Calculated properties

Q: What does DFT-HSE06 give for Sn on the P site (next to 4 In) in Ga4In3P4As3 [R3m] (1 out of 12) (remark: doubtful: it includes the strain energy of another functional's geometry)?
A: The substitution energy is 2.2 eV.

Q: What does optPBE-vdW give for As substituting for Si (site 3 of 3) in Sc2CoPt3Si4 [P-4m2] (1 in 16) (remark: doubtful: it includes the strain energy of another functional's geometry)?
A: The substitution energy is 0.6 eV.